r2SCAN+D3(BJ) predicts that a freestanding sheet of TeSe2 (space group C2/m) (4 layers) has a direction-averaged hole mass mh (harmonic mean) of 0.217 mₑ.

HLE16 gives Ca2ScTaO6 (space group Fm-3m) (remark: doubtful) a direction-averaged hole mass mh (harmonic mean) of 1.624 mₑ.

TASK gives Mg2Cd2S3Se (space group Cm) (remark: doubtful) a direction-averaged hole mass mh (harmonic mean) of 0.754 mₑ.

r2SCAN+D3(BJ) predicts that a sheet of Mo3S2Se4 (space group Cm) (2 layers) has a direction-averaged hole mass mh (harmonic mean) of 1.203 mₑ.

r2SCAN+rVV10 gives a freestanding sheet of MgGeF4 (space group P1) (2 layers) a direction-averaged hole mass mh (harmonic mean) of 2.290 mₑ.

GGA-PBEsol predicts that Pb3Zn2S5 (space group C2/m) has a direction-averaged hole mass mh (harmonic mean) of 0.256 mₑ, a polycrystalline shear modulus in the Voigt-Reuss-Hill approximation of 17.76 GPa, an E_Hill of 45.28 GPa, a VRH Poisson's ratio of 0.275 and an isotropic aggregate VP of 3.025 km s⁻¹.

optB86b-vdW gives SnPtO4 (space group C2/m) a direction-averaged hole mass mh (harmonic mean) of 2.398 mₑ.

MS2 gives NaAgC2 (space group P4/mmm) a direction-averaged hole mass mh (harmonic mean) of 0.946 mₑ.

GGA-PBEsol predicts that BeCd3SeTe3 (space group Cm) has a direction-averaged hole mass mh (harmonic mean) of 0.241 mₑ, a polycrystalline shear modulus in the Voigt-Reuss-Hill approximation of 16.74 GPa, an E_Hill of 44.77 GPa, a frequency of the highest optical mode at Γ in the computed cell of 427.1 cm⁻¹, a VRH Poisson's ratio of 0.337 and an isotropic aggregate VP of 3.449 km s⁻¹.

r2SCAN+rVV10 gives Sn3Ge3Cl16 (space group P1) a direction-averaged hole mass mh (harmonic mean) of 1.311 mₑ and a ΔE_mix vs. P21/c Sn3Cl8 and P21/c Ge3Cl8 of 13.76 meV per atom.

HLE17 gives SrCaAg2O4 (space group P-1) (remark: doubtful) a direction-averaged hole mass mh (harmonic mean) of 0.796 mₑ.

r²SCAN predicts that SnTiO3 (space group P21/m) has a direction-averaged hole mass mh (harmonic mean) of 1.273 mₑ.